DFT results

single Pt atom on freestanding GaSe monolayer with one Se vacancy in the top Se layer by HSE06+rVV10 on r2SCAN+rVV10 geometries (remark: the same calculation in r2SCAN+rVV10 missed its lab check) → maximum binding energy over all sites, relative to the free atom (positive = bound) 7.31 eV
single N-for-O substitution in an amorphous oxide with cation composition In:Ga:Zn = 2:2:1, in place of an O atom that had two Ga neighbors at 1.83 and 1.99 Å and one In neighbor at 2.14 Å by HSE06 (relaxed in HSE06) (remark: a learned potential made the glass; not checked against measurements, and a related check on crystals missed; the RPA puts such levels lower in energy; one site in one model) → (+/−) CTL below the CBM 0.96 eV
Re4YSi2 [P4_2/mnm], structure optimized with r2SCAN by r2SCAN + SOC + Boltzmann transport with a constant mean free path (remark: not checked against measurements) → [ρ(B) − ρ(0)]/ρ(0) (orbital, B ⊥ J, mean of three axes, Bλ = 100 T nm) 1.6 %, [ρ(B) − ρ(0)]/ρ(0) (orbital, B ⊥ J, mean of three axes, Bλ = 1000 T nm) 56 %, longitudinal Lorentz-force magnetoresistance Δρ/ρ0 (three-axis mean, B × mean free path = 100 T nm) 0.48 %, longitudinal Lorentz-force magnetoresistance Δρ/ρ0 (three-axis mean, B × mean free path = 1000 T nm) 15 %
WCl6 adsorbed on Ru(0001), with a full layer of H in fcc hollows, coverage 0.99 per nm², intact by r2SCAN+rVV10 (remark: not checked against measurements) → Ead (negative values indicate attraction to the surface) -0.79 eV
(0001) surface of AlN with three fluorine atoms for every four outermost aluminum atoms, surface Al atom (bonded to 3 N, and to Cl of the adsorbate; 1.8 Å below the adsorbate-free surface's top heavy atom) beside reacted SiCl4 (split into Cl3Si (on F) and Cl (on Al)), θ = 1.00 nm⁻² by r2SCAN+rVV10 (remark: the slab has an unscreened polarization field; other products may be lower) → minimum bond distance r_min(Al–N) 1.87 Å, d_max(Al–N) 1.90 Å, distance from surface Al to the bonded Cl atom of the adsorbate 2.30 Å
Si0.5Ge0.5(100)-(2×1), with one Cl on each dimer atom, reaction GeH4 → GeH3* + H*, 1.22 nm² cell, gas at 10 Pa by transition-state theory on HSE06-D3(BJ)//r2SCAN+rVV10 (remark: r2SCAN+rVV10 missed its lab check on sticking probabilities; one random arrangement of the alloy; the product can fall back, so it assumes a further step that takes 1 s; with estimated vibrations) → lg(r_net / s⁻¹) per site, competing pathways excluded, T = 150 °C -17.6, lg(r_net / s⁻¹) per site, competing pathways excluded, T = 250 °C -14.3, lg(r_net / s⁻¹) per site, competing pathways excluded, T = 350 °C -13.8, lg(r_net / s⁻¹) per site, competing pathways excluded, T = 450 °C -13.5
Si, carbon–antimony defect pair (C_i–Sb_Si), charge +2, spin 1/2, about Cs symmetry, nucleus: C with 3 Si at 1.77 to 1.85 Å, part of the defect and with the most spin by HSE → ¹³C Fermi contact term a 55.7 MHz, ¹³C anisotropic hyperfine parameter b (A∥ = a + 2b) 48.8 MHz, ∫(ρ↑ − ρ↓) dV over the atom's Voronoi cell 0.546 electrons, Ns↑ − Ns↓ in the atom's PAW sphere 0.017 electrons, p-orbital spin population in the atom's PAW sphere 0.278 electrons
amorphous SiOₓ with x = 1.75 (modelled as Si40O70), reaction Si-Si + H2O → Si-OH + H-Si of one molecule with one Si-Si bond, mean over 3 typical bonds by r2SCAN on r2SCAN+rVV10 geometries (remark: barely checked against measurements; the glass is a bond-switching model; probably about 0.2 eV too low, to judge by coupled cluster on molecules; many such bonds gave no path) → saddle-point energy (isolated molecule + pristine glass taken as zero) 1.85 eV, Ea (from the molecule's lowest state next to the bond) 1.97 eV
gaseous PH(tBu)⁺, singlet, rearranged, cation of: (tert-butyl)hydridophosphorus by ωB97X-D3(BJ) → minimum P-H distance 1.396 Å, minimum P-C distance 1.643 Å
α-cristobalite SiO2 (101) with silanol number αOH = 4.9 nm⁻² (single silanols), C atom (in C4H8O; bonded to H, O and C, and to O of the surface) of reacted butanal (turned into C4H9O2 (with OH from the slab, on Si)), θ = 0.61 nm⁻² by r2SCAN+rVV10 (remark: other products may be lower) → d(C–H) 1.10 Å, d(C–O) 1.42 Å, length of the C–C bond 1.51 Å, length of the C-O bond to the substrate 1.41 Å, Δz above the uppermost heavy atom of the adsorbate-free surface 0.9 Å
Si vacancy on Rh-terminated Pnma Rh2Si(100), unreconstructed surface, lowest-energy termination by r²SCAN (remark: not checked against measurements) → E_f^eff at 300 °C (relative to stoichiometric bulk) 0.61 eV
Ge-doped wurtzite AlN with Ge on 12.5% of cation sites and charge-compensating vacancies on 4.17% of cation sites, zero external stress, random alloy modelled by one Al40Ge6N48 SQS by r²SCAN (remark: the same calculation in r2SCAN+rVV10 missed its lab check) → thickness coupling coefficient kt² 6.1 %